Simulation summary

- one Zr atom on a substrate-free 1H-WS2 single layer with an isolated S vacancy in the upper atomic plane of S, at its adsorption site for approach from above: r2SCAN+rVV10 (remark: this method missed its lab check) z (mid-plane of the sheet = 0) 2.07 Å
- one Mn atom on a free-standing octahedral (1T) SnS2 monolayer missing one S atom from its upper face, at its adsorption site for approach from above: r2SCAN+rVV10 (remark: this method missed its lab check) z (mid-plane of the sheet = 0) 2.14 Å
- Na adatom on a free-standing 1H-WS2 monolayer with a nearest-neighbour S divacancy in the top layer, adsorbed from below: r2SCAN+rVV10 (remark: this method missed its lab check) z (mid-plane of the sheet = 0) -3.62 Å
- one Na atom on free-standing monolayer 1H-MoSe2 with O in place of one Se of the upper face, at the transition state for passing through: r2SCAN+rVV10 z (mid-plane of the sheet = 0) -0.62 Å, q_Bader(Na) 0.79 e, Na magnetic moment (Hirshfeld) 0.01 μ_B, net spin moment 1 μ_B, nearest-neighbour Na–O distance 2.14 Å, nearest-neighbour Na–Se distance 2.48 Å
- one Al atom on a free-standing octahedral (1T) PtS2 monolayer missing one S atom from its upper face, TS for passing through the sheet: r2SCAN+rVV10 z (mid-plane of the sheet = 0) -1.00 Å, q_Bader(Al) 2.31 e, nearest-neighbour Al–S distance 2.20 Å, nearest-neighbour Al–Pt distance 2.40 Å, ΔE_def(sheet) 2.11 eV
- one Bi atom on a substrate-free 1H-MoTe2 single layer with an isolated Te vacancy in the upper atomic plane of Te, adsorbed from below: r2SCAN+rVV10 (remark: this method missed its lab check) z (mid-plane of the sheet = 0) -4.58 Å
- one Ag atom on a substrate-free 1H-TaS2 single layer with an isolated S vacancy in the upper atomic plane of S, at its adsorption site for approach from above: rev-vdW-DF2 (remark: the same calculation in r2SCAN+rVV10 missed its lab check) z (mid-plane of the sheet = 0) 1.90 Å
- one Hf atom on a free-standing octahedral (1T) PtSe2 monolayer missing one Se atom from its upper face, at its adsorption site for approach from above: r2SCAN+rVV10 (remark: this method missed its lab check) z (mid-plane of the sheet = 0) 1.21 Å
- one Ti atom on substrate-free monolayer 1H-WSe2 with an isolated O_Se point defect in the top Se sublayer, TS for passing through the sheet: r2SCAN+rVV10 z (mid-plane of the sheet = 0) -0.14 Å, q_Bader(Ti) 1.35 e, Ti magnetic moment (Hirshfeld) 0.16 μ_B, net spin moment 0 μ_B, nearest-neighbour Ti–O distance 2.22 Å, nearest-neighbour Ti–Se distance 2.47 Å
- one Rh atom on a free-standing octahedral (1T) PtS2 monolayer missing one S atom from its upper face, TS for passing through the sheet: r2SCAN+rVV10 z (mid-plane of the sheet = 0) 0.21 Å, q_Bader(Rh) 0.37 e, Rh magnetic moment (Hirshfeld) 0.01 μ_B, net spin moment 1 μ_B, nearest-neighbour Rh–S distance 2.21 Å, nearest-neighbour Rh–Pt distance 2.48 Å
- one Pd atom on suspended single-layer 1H-MoS2 with a vacancy cluster of one Mo plus three nearest-neighbour S atoms, cut from the top face, TS for passing through the sheet: r2SCAN+rVV10 z (mid-plane of the sheet = 0) -1.25 Å, q_Bader(Pd) 0.11 e, Pd magnetic moment (Hirshfeld) 0.04 μ_B, net spin moment 0 μ_B, nearest-neighbour Pd–S distance 2.28 Å, nearest-neighbour Pd–Mo distance 2.64 Å
- one Cs atom on free-standing monolayer 1H-WSe2 with one W vacancy, where it lands from below: r2SCAN+rVV10 (remark: this method missed its lab check) z (mid-plane of the sheet = 0) -4.46 Å
- single Ti atom on S-deficient freestanding monolayer GaS, one S atom removed from the top surface, TS for passing through the sheet: r2SCAN+rVV10 z (mid-plane of the sheet = 0) -3.74 Å, q_Bader(Ti) 1.33 e, Ti magnetic moment (Hirshfeld) 1.88 μ_B, net spin moment 2 μ_B, nearest-neighbour Ti–S distance 2.35 Å, nearest-neighbour Ti–Ga distance 3.00 Å
- Ni (single atom) / free-standing 1L h-BN with one V_N, adsorbed from below: r2SCAN+rVV10 (remark: this method missed its lab check) z (mid-plane of the sheet = 0) -1.32 Å
- one Ga atom on free-standing monolayer GaSe with one Se vacancy in the upper face, where it lands from above: r2SCAN+rVV10 (remark: this method missed its lab check) z (mid-plane of the sheet = 0) 3.44 Å
- one Pd atom on free-standing monolayer GaS with one S vacancy in the upper face, where it lands from above: r2SCAN+rVV10 (remark: this method missed its lab check) z (mid-plane of the sheet = 0) 2.60 Å